ZrWC [P3m1] | PBE | elastic Debye temperature 373.9 K
ordered K0.5Na0.5NbO3 [R3] | RPBE | energy of mixing from NaNbO3 and KNbO3 in the R3c structure 8.789 meV/atom
TiNbRu4Al2 [R-3m], Ge substituting for Al, sublattice concentration 1/8 | r2SCAN (remark: doubtful) | density of states within about 0.4 eV of the Fermi level 0.361 states/eV per atom
inverse perovskite Sc3InN | PBE | calculated band gap 0.0 eV